| formula | symmetry | method | remark | result |
|---|---|---|---|---|
| NbNiRh | Amm2 | r²SCAN | - | optical dielectric constant (real part, 633 nm) 9.4; optical dielectric constant (imaginary part, 633 nm) 32 |
| Sr4SnBi | P4/mmm | r²SCAN | - | 5s orbital population per Sn atom (occupied states) 1.7; centroid of the occupied Sn 5s PDOS (E_F = 0) -7.18 eV; 5p orbital population per Sn atom (occupied states) 4.5; centroid of the occupied Sn 5p PDOS (E_F = 0) -1.65 eV; 6s orbital population per Bi atom (occupied states) 1.8; centroid of the occupied Bi 6s PDOS (E_F = 0) -11.17 eV |
| Y4Pd3Sn | Pmm2 | r²SCAN | - | 4d orbital population per Y atom (occupied states) 1.9; centroid of the occupied Y 4d PDOS (E_F = 0) -2.14 eV; 4d orbital population per Pd atom (occupied states) 9.3; centroid of the occupied Pd 4d PDOS (E_F = 0) -3.39 eV; 5s orbital population per Sn atom (occupied states) 1.3; centroid of the occupied Sn 5s PDOS (E_F = 0) -7.75 eV |
| MnRh4Zn2Sn | P4/mmm | r²SCAN | - | unscreened plasma frequency 3.83 eV; Fermi velocity v_F (rms) 4.28 ×10⁵ m/s; electrical resistivity times electron MFP 15.6 ×10⁻¹⁶ Ω m²; min. plasma freq. 3.77 eV; largest principal value of ω_p 3.87 eV; resistivity scaling figure of merit ρλ for the best axis 15.6 ×10⁻¹⁶ Ω m² |
| Rb5PdAuO2 | P4/mmm | r2SCAN+rVV10 | - | 2p orbital population per O atom (occupied states) 5.3; centroid of the occupied O 2p PDOS (E_F = 0) -2.11 eV |
| ScHf₅Zr₆ | Cmmm | r²SCAN | - | Fermi-level density of states g(E_F) in the presence of SOC 1.42 per eV per atom; binding energy per atom relative to free atoms (SOC included) 5.56 eV atom⁻¹ |
| Ca5Mg2In | Pbam | r²SCAN | - | (ρλ)_max (worst transport axis) 29.2 ×10⁻¹⁶ Ω m² |
| HoFe5P3 | Pnma | r²SCAN | - | volume per atom 13.2 Å3/atom |
| LaSbOSe₂ | P4/nmm | r2SCAN+rVV10 | - | density of states at the Fermi level 0.005 per eV per atom |
| Rb3KTl4Cl8 | R-3m | r2SCAN+rVV10 | - | shortest K–Cl distance 3.17 Å; shortest Tl–Cl distance 3.19 Å; shortest Rb–Cl distance 3.23 Å |
| CuC₄ONH₇Cl | C2/m | r2SCAN+rVV10 | - | formation energy per atom -0.30 eV atom⁻¹ |
| ScFe₄Ga₈ | I4/mmm | r²SCAN | - | elastic stiffness constant C11 202 GPa; elastic stiffness constant C12 67.7 GPa; elastic stiffness constant C13 48.7 GPa; elastic stiffness constant C33 221 GPa; elastic stiffness constant C44 53.1 GPa; elastic stiffness constant C66 45.5 GPa |
| La2ScIn | I4/mmm | r²SCAN | - | 5s orbital population per In atom (occupied states) 1.2; centroid of the occupied In 5s PDOS (E_F = 0) -5.42 eV; 5p orbital population per In atom (occupied states) 2.3; centroid of the occupied In 5p PDOS (E_F = 0) -1.51 eV |
| Ba₂FeS₃ | Pnma | r2SCAN+rVV10 | - | electric field gradient V_zz at Fe -12.5 ×10²¹ V/m²; iron electric field gradient (EFG) asymmetry parameter 0.18 |
| La2Rh2H5 | Imma | r²SCAN | - | CIELAB lightness L* 62; a* value 4; b* value 0.00; CIELAB chroma 4 |
| ZrNiAs₂ | P4/nmm | r²SCAN | metallic, and in good metals electrons carry most of the heat | Pugh's ratio B/G 2.14; v_l 5.42 km s⁻¹; shear-wave speed c_s 2.90 km s⁻¹; Debye velocity 3.24 km s⁻¹; Debye temperature T_D 381 K; minimum phonon thermal conductivity 0.97 W/mK |
| CeVOTe2 | C2/m | r²SCAN | - | mean Bader basin volume V_Bader of Ce 19.3 Å³; mean Bader basin volume V_Bader of V 11.9 Å³; mean Bader basin volume V_Bader of O 12.7 Å³; mean Bader basin volume V_Bader of Te 34.6 Å³ |
| CrNi5Pd2 | I4/mmm | r²SCAN | - | mean Bader basin volume V_Bader of Cr 9.9 Å³; mean Bader basin volume V_Bader of Ni 11.4 Å³; mean Bader basin volume V_Bader of Pd 14.5 Å³ |
| Sc₃Hf₃FeAs₂ | P6̄2m | r²SCAN | - | 3d orbital population per Sc atom (occupied states) 1.8; centroid of the occupied Sc 3d PDOS (E_F = 0) -1.69 eV; 5d orbital population per Hf atom (occupied states) 3.1; centroid of the occupied Hf 5d PDOS (E_F = 0) -1.90 eV; 3d orbital population per Fe atom (occupied states) 6.8; centroid of the occupied Fe 3d PDOS (E_F = 0) -2.41 eV |
| HfMnPt₂ | P4/mmm | r²SCAN | - | mean Bader basin volume V_Bader of Hf 12.2 Å³; mean Bader basin volume V_Bader of Mn 11.2 Å³; mean Bader basin volume V_Bader of Pt 21.4 Å³ |
| La₂PdPt | R3̄m | r²SCAN | - | volume per atom 27.2 Å3/atom |
| U₂OsAl₃ | P6₃/mmc | r²SCAN | - | volume per atom 18.8 Å3/atom |
| LaNi₂PtB | Imma | r²SCAN | - | 5d orbital population per La atom (occupied states) 2.1; centroid of the occupied La 5d PDOS (E_F = 0) -2.77 eV; 4f orbital population per La atom (occupied states) 0.2; centroid of the occupied La 4f PDOS (E_F = 0) -2.16 eV; 3d orbital population per Ni atom (occupied states) 8.8; centroid of the occupied Ni 3d PDOS (E_F = 0) -2.04 eV |
| CsLiBeH₄ | P2₁/m | r²SCAN | - | computed bandgap 4.62 eV |
| NaAgPuCl₆ | P3̄1c | r2SCAN+U | - | electric field gradient V_zz at Cl 7.91 ×10²¹ V/m²; chlorine electric field gradient (EFG) asymmetry parameter 0.57; abs(C_Q) for Cl 15.6 MHz; highest zero-field quadrupole resonance frequency of the Cl nuclei 8.23 MHz |
| Zr5MnZn4 | P4/mmm | r²SCAN | - | shortest Zr–Zn distance 2.87 Å; shortest Zr–Mn distance 2.89 Å |
| Li₄MnOF₅ | C2/m | r2SCAN+U | - | formation energy per atom -2.89 eV atom⁻¹ |
| Sr₃Pd₃Ga | C2/m | r²SCAN | - | average Bader charge of Sr 1.31 e; average Bader charge of Pd -1.30 e; average Bader charge of Ga -0.01 e |
| ZrCuZn₅ | P4/mmm | r²SCAN | - | 4d orbital population per Zr atom (occupied states) 4.1; centroid of the occupied Zr 4d PDOS (E_F = 0) -1.79 eV; 3d orbital population per Cu atom (occupied states) 9.8; centroid of the occupied Cu 3d PDOS (E_F = 0) -3.47 eV; 3d orbital population per Zn atom (occupied states) 10; centroid of the occupied Zn 3d PDOS (E_F = 0) -7.22 eV |
| Fr3Rb(TeO3)2 | P-3m1 | r2SCAN+rVV10 | - | m_e* 1.50 m_0 |
| TiVO₄ | Cmmm | r2SCAN+U | - | average spin moment per V atom including induced moments 1 μ_B |
| Cu2HfSn | P63/mmc | r²SCAN | - | abs(C_Q) for Hf 50.0 MHz; highest zero-field quadrupole resonance frequency of the Hf nuclei 10.7 MHz; electric field gradient V_zz at Sn -3.39 ×10²¹ V/m²; tin electric field gradient (EFG) asymmetry parameter 0.00 |